First-principles data

With r2SCAN+rVV10, we obtain for the reaction O-[C3H9Si]* + Ru(EtCp)2 → O-Ru(EtCp)* + [C3H9Si]EtCp (Ru(EtCp)2 = bis(ethylcyclopentadienyl)ruthenium) at a full inhibitor layer of hexamethyldisilazane (bound by SiMe3(NHSiMe3) + H* → SiC3H9* + SiC3H11N; 2.8 per nm²) on amorphous SiO₂ with 4.1 OH/nm² (simulation cell cross-section 1.45 nm²) (remark: not checked against measurements; from a constrained structure, not a true saddle; one patch of a glass that a learned potential made; the slab has a lower form) a transition-state energy (relative to the separated reactants) of 3.55 eV and an activation barrier (from the adsorbed state) of 4.16 eV.